Computed values

1. monoclinic AsO2 (C2/c, #15), interstitial H (H_i): the study of a defect in DD-RSH-CAM (with r²SCAN+rVV10's lattice and size correction) interstitial H donor level below the CBM (DD-RSH-CAM) 0.87 eV, DD-RSH-CAM acceptor ionisation energy of the defect, measured from the valence band edge 3.43 eV, DD-RSH-CAM depth of the defect's deepest level from the nearer band edge 0.87 eV, formation energy of interstitial H⁺ with the Fermi level at the valence band maximum (DD-RSH-CAM, H2 gas reference) -2.42 eV